According to BEEF-vdW, Pt substituting for Ag (site 2 of 3) in Ag5Cu4 (space group C2/m) (1 in 20) (remark: doubtful: it includes the strain energy of another functional's geometry) has a substitution energy E_sub of -0.35 eV. According to DFT-r2SCAN, the point defect Na_Ca in CaAgCu₄ (space group F-43m) (1 in 4) has a substitution energy E_sub of 1.05 eV. According to MACE-MPA-0 (machine-learned potential), the point defect Fe_Si in Ir₂Si (space group Pnma) (1 in 8) has a substitution energy E_sub of 1.80 eV. According to DFT-r2SCAN, the point defect Na_Zr in ZrTiAu₆ (space group C2/m) (1 in 4) has a substitution energy E_sub of 1.22 eV. According to vdW-DF-C09, the point defect Sb_Se in Ag₃TeSe₃Br (space group R3m) (1 in 12) (remark: doubtful: it includes the strain energy of another functional's geometry) has a substitution energy E_sub of 0.87 eV. According to AM05, the point defect Cd_Zn in ZnGeO₃ ilmenite (1 in 8) (remark: doubtful: it includes the strain energy of another functional's geometry) has a substitution energy E_sub of 0.98 eV. At the DFT-HSE06 level, In substituting for Pd in ScZr2PdCu2Al3 (space group Amm2) (1 in 4) (remark: doubtful: it includes the strain energy of another functional's geometry) shows a substitution energy E_sub of 2.51 eV. At the DFT-HSE06 level, Fe substituting for Al in AgAlTe2 (space group I-42d) (1 in 8) shows a substitution energy E_sub of 1.39 eV. According to DFT (LDA), the point defect P_As in chalcopyrite CdSnAs₂ (1 in 20) (remark: doubtful: it includes the strain energy of another functional's geometry) has a substitution energy E_sub of 0.02 eV. According to DFT-PBEsol, the point defect Sr_K in K₂H₂FeOF₅ (space group C2/c) (1 in 8) has a substitution energy E_sub of -2.98 eV. At the DFT-r2SCAN level, the point defect Te_Se (site 1 of 3) in Hg₂Zn₆S₅Se₃ (space group R3m) (1 in 9) shows a substitution energy E_sub of 0.82 eV. At the PET-OMat-S+D3(BJ) (machine-learned potential) level, the point defect Li_Ga in beta-GaSe (1 in 16) shows a substitution energy E_sub of 0.77 eV. According to DFT-r2SCAN, the point defect Pb_Ni in A15 V₃Ni (1 in 8) has a substitution energy E_sub of 2.35 eV. According to r²SCAN+rVV10, the point defect In_Mo in TiMoS₂Te₂ (space group P-6m2) (1 in 4) has a substitution energy E_sub of 2.86 eV. According to DFT-PBEsol, Zn substituting for Al (next to 6 Al, 2 Fe and 4 La) in LaFeAl4 (space group Pmma) (1 in 16) has a substitution energy E_sub of 0.57 eV. According to r²SCAN+rVV10, the point defect Te_Zn in sphalerite (ZnS) (1 in 16) has a substitution energy E_sub of 4.20 eV. According to BEEF-vdW, Ge substituting for Al in AgAlSSe (space group I212121) (1 in 8) (remark: doubtful: it includes the strain energy of another functional's geometry) has a substitution energy E_sub of 2.58 eV. According to DFT-r2SCAN, the point defect Ga_Tl in AuTlS₂ (space group P4/mbm) (1 in 8) has a substitution energy E_sub of 1.01 eV. At the DFT-r2SCAN level, Nb substituting for Ta in Ta2O5 (space group Cmmm) (1 in 8) shows a substitution energy E_sub of 0.62 eV. According to DFT-PBEsol, the point defect Te_Se (next to 3 Cd and 1 Hg) in Cd₂Hg₂SSe₃ (space group R3m) (1 in 12) has a substitution energy E_sub of 0.43 eV. According to DFT-r2SCAN, the point defect Sn_Si in WTi₂C₂Si (space group P6₃/mmc) (1 in 8) has a substitution energy E_sub of 0.54 eV. At the r²SCAN+rVV10 level, the point defect Ge_Nb in ScNbO₄ (space group Pnc2) (1 in 8) shows a substitution energy E_sub of 6.59 eV. According to PBEsol+D3(BJ), the point defect Cd_Al in CuAlSTe (space group I2₁2₁2₁) (1 in 8) (remark: doubtful: it includes the strain energy of another functional's geometry) has a substitution energy E_sub of 1.01 eV. According to DFT-HSE06, the point defect Mo_Ti (site 1 of 2) in HfTi₅Nb₂N₈ (space group I4/mmm) (1 in 10) has a substitution energy E_sub of 3.00 eV.